Simulation summary

Calculations on a neutral vacancy on the Bi sublattice in rhombohedral BiLa$_{3}$O$_{6}$ in No. 148 (site 3b at 0 0 0.5, Bi-rich) with r²SCAN yield an unrelaxed formation energy E$_{f}$ of 8.27 eV and a change in total magnetization of 1 μB.

Calculations on the orthorhombic NbSi (001) surface in No. 63 (NbSi-terminated, with NbSi beneath) with r²SCAN yield a workfunction of 4.35 eV.

With r²SCAN, we obtain for Zn replacing In next to C replacing P in zinc-blende InP in No. 216 (remark: C_P–Zn_In(+2) can rearrange into a lower defect; the host may rearrange around C_P–Zn_In(+2)) an ε(2+/1-) − E$_{v}$ of -0.16 eV.

Calculations on Mg replacing Si next to C replacing O in alpha-quartz SiO$_{2}$ in No. 154 with r²SCAN (remark: C_O–Mg_Si(+1) may not be converged) yield an ε(1+/0) − E$_{v}$ of 3.40 eV.

With HSE, we obtain for P on Si's site in chalcopyrite ZnSiP2 in I-42d an ε(1+/0) − E$_{v}$ of 1.82 eV and an E$_{c}$ − ε(1+/0) of 0.17 eV.

Calculations on a neutral Te vacancy in Ni2SbTe2 in P63/mmc (Te-rich) with r2SCAN+rVV10 yield a formation energy E$_{f}$ of 1.82 eV.

Calculations on a vacancy on the Ba sublattice in brownmillerite In$_{2}$Ba$_{2}$O$_{5}$ (in the growth that favours it most) with r2SCAN with HSE06 band edges (remark: further charges may be stable) yield a defect formation energy at mid-gap of 3.04 eV.

With r2SCAN with HSE06 band edges, we obtain for Li replacing Be in tetragonal Be$_{2}$SrN$_{2}$ in No. 140 (remark: further charges may be stable) a number of unpaired spins in charge state 0 of 1 and a number of unpaired spins in charge state -1 of 0.00.

With r²SCAN, we obtain for the cubic BeZn$_{3}$Se$_{4}$ (100) surface in No. 215 (terminated by a half-occupied layer of Zn, with 2 Se beneath, from the bulk band edges) an electron affinity of 3.13 eV.

Calculations on the tetragonal Bi$_{2}$Pd$_{4}$Zr$_{3}$Sb$_{2}$ (001) surface in No. 121 (terminated by a half-occupied layer of ZrBi$_{2}$, with 2 Pd beneath) with r²SCAN yield a workfunction of 4.02 eV.

Calculations on the cubic OsSmBa$_{2}$O$_{6}$ (100) surface in No. 225 (O-terminated, with 2 Ba beneath, from the bulk band edges) with r²SCAN (remark: 4f levels left out) yield an ionization potential of 2.83 eV.

Calculations on a scandium–oxygen divacancy in cubic Sc$_{2}$O$_{3}$ with PBE0 yield an E$_{b}$ ((V$_{\mathrm{O}}$–V$_{\mathrm{Sc}}$)$^{1-}$ formed from V$_{\mathrm{O}}^{2+}$ + V$_{\mathrm{Sc}}^{3-}$, > 0 is attractive) of 2.57 eV, an E$_{b}$ ((V$_{\mathrm{O}}$–V$_{\mathrm{Sc}}$)$^{2-}$ formed from V$_{\mathrm{O}}^{1+}$ + V$_{\mathrm{Sc}}^{3-}$, > 0 is attractive) of 1.35 eV and an E$_{b}$ ((V$_{\mathrm{O}}$–V$_{\mathrm{Sc}}$)$^{3-}$ formed from V$_{\mathrm{O}}^{0}$ + V$_{\mathrm{Sc}}^{3-}$, > 0 is attractive) of 0.14 eV.

Calculations on the tetragonal Ni$_{2}$LaSi$_{2}$ (103) surface in No. 139 (Ni-terminated, with Si beneath) with r²SCAN yield a workfunction of 3.61 eV.

Calculations on a vacancy on the Ga sublattice next to C replacing N in wurtzite GaN in No. 186 with HSE (remark: C_N–v_Ga can rearrange into a lower defect) yield a metastable ε(1-/2-) − E$_{v}$ of 2.12 eV, a metastable E$_{c}$ − ε(1-/2-) of 1.07 eV, a metastable ε(2-/3-) − E$_{v}$ of 2.18 eV and a metastable E$_{c}$ − ε(2-/3-) of 1.02 eV.

With HSE, we obtain for the (100) surface of SrBr2·H2O in Pnma (ending in Br over BrH, from the bulk band edges) an electron affinity of 2.08 eV.

Calculations on orthorhombic TiBr$_{2}$F in No. 71 with r2SCAN+U+rVV10 yield a single-layer thickness (outermost atoms, center to center) of 3.65 angstrom, a bulk interlayer spacing of 6.42 angstrom and a closest atomic contact between neighboring layers of 3.88 angstrom.

With PBE0, we obtain for Mg replacing Zr next to F replacing O in monoclinic ZrO$_{2}$ (remark: the host may rearrange around F_O–Mg_Zr(+1)) an ε(1+/1-) − E$_{v}$ of 1.52 eV.

With r²SCAN, we obtain for the orthorhombic Al$_{4}$CuPdY$_{2}$ (100) surface in No. 38 (terminated by a half-occupied layer of Al, with YCu beneath) a workfunction of 3.63 eV.

Calculations on Li replacing Cd in orthorhombic SnCdCu$_{2}$Te$_{2}$S$_{2}$ in No. 42 (in the growth that favours it most) with r2SCAN+rVV10 with HSE06 band edges yield a defect formation energy at mid-gap of 0.17 eV.

Calculations on a Se antisite on the B site in tetragonal AgBSe$_{2}$ in No. 122 (in the growth that favours it most) with r2SCAN with HSE06 band edges (remark: further charges may be stable) yield a defect formation energy at mid-gap of 1.23 eV.

Calculations on the orthorhombic Sc$_{7}$AsS$_{5}$ (130) surface in No. 63 (terminated by ScAs (out of Sc$_{3}$As), with 2 Sc (out of Sc$_{3}$As) and 2 S beneath) with r²SCAN yield a workfunction of 2.93 eV.

Calculations on the orthorhombic Al$_{2}$Sr$_{5}$As$_{6}$ (110) surface in No. 55 (terminated by a half-occupied layer of Sr, with As beneath, from the bulk band edges) with r2SCAN+rVV10 yield an electron affinity of 2.22 eV.

Calculations on the orthorhombic ZnPtPdCa$_{2}$ (110) surface in No. 44 (terminated by a half-occupied layer of Zn, with Ca beneath) with r²SCAN yield a surface energy σ of 1.02 J/m^2.

Calculations on the rhombohedral ordered Mg$_{0.25}$Zn$_{0.75}$ (10$\bar{1}$1) surface in No. 166 (terminated by a half-occupied layer of Mg, with Zn beneath) with r²SCAN yield a Mg surface-atom displacement along the outward normal, referenced to the slab center of -0.32 angstrom.

With HSE, we obtain for the monoclinic GeS$_{2}$O$_{6}$ (010) surface in No. 14 (O-terminated, with O, S, O and Ge beneath, from the bulk band edges) an ionization potential of 10.76 eV.

Calculations on Mg replacing In in orthorhombic InRbCs$_{2}$P$_{2}$ in No. 72 with r2SCAN+rVV10 with HSE06 band edges (remark: further charges may be stable) yield a number of unpaired spins in charge state 0 of 1 and a number of unpaired spins in charge state -1 of 0.00.

Calculations on the (001) surface of K2SrCu(NO2)6 in Fmmm (ending in 2 O over SrCuN4O4, from the bulk band edges) with r²SCAN yield an electron affinity of 4.55 eV.

Calculations on a vacancy on the S sublattice in monoclinic ordered CaSe$_{0.2}$S$_{0.8}$ in No. 12 (site 4i at 0.4 0 0.1, in the growth that favours it most) with r2SCAN with HSE06 band edges (remark: further charges may be stable) yield a defect formation energy ΔH$_{D}$,q (q = +2, E$_{F}$ = E$_{V}$) of -3.71 eV, a defect formation energy ΔH$_{D}$,q (q = +1, E$_{F}$ = E$_{V}$) of -2.16 eV and a defect formation energy ΔH$_{D}$,q (q = 0, E$_{F}$ = E$_{V}$) of 0.49 eV.

With r2SCAN+rVV10, we obtain for the orthorhombic AgTlTe (001) surface in No. 62 (Tl-terminated, with Te beneath) a Tl surface-atom displacement along the outward normal, referenced to the slab center of -0.28 angstrom.

Calculations on interstitial O in Hf7TiO16 in P1 with r2SCAN with HSE06 band edges (remark: further charges may be stable) yield a number of unpaired spins in charge state +1 of 1, a number of unpaired spins in charge state 0 of 0.00 and a number of unpaired spins in charge state -2 of 0.00.

Calculations on the rhombohedral Na$_{2}$MgC$_{2}$O$_{6}$ (01$\bar{1}$2) surface in No. 148 (O-terminated, with Na beneath, from the bulk band edges) with r²SCAN yield an ionization potential of 6.27 eV.

Calculations on the tetragonal Ga$_{2}$RuNi (001) surface in No. 123 (terminated by a half-occupied layer of Ga, with NiRu beneath) with r²SCAN yield a surface energy σ of 1.82 J/m^2.